Calculated properties

- (0001) surface of AlN with three fluorine atoms for every four outermost aluminum atoms, O atom (bonded to Mo, and to Al of the surface; one of 2 alike) of intact adsorbed MoO2Cl2, at a coverage of 1.00/nm²: PBEsol ΔSCF on r²SCAN+rVV10 geometries (remark: its lab check passed, but had no case like this; the slab has an unscreened polarization field; the slab's own field lowers the top's lines by roughly 0.55 eV against the substrate's; a bond of the surface opens) core-level O 1s binding energy (from the vacuum level of the adsorbate-free surface, calibrated to one measured line) 538.65 eV
- pristine am-HfO2 surface, O atom (bonded to H and C, and to Hf of the surface; donating an H bond to O) of intact adsorbed MeOH, at a coverage of 0.84/nm²: HSE06 ΔSCF on r²SCAN+rVV10 geometries (remark: its lab check passed, but had no case like this; one small patch, and a learned potential made the glass; at best metastable, as a reacted form is lower) core-level O 1s binding energy (from the vacuum level of the adsorbate-free surface, calibrated to one measured line) 538.90 eV, core-level O 1s binding-energy shift (relative to the substrate's own line) 3.28 eV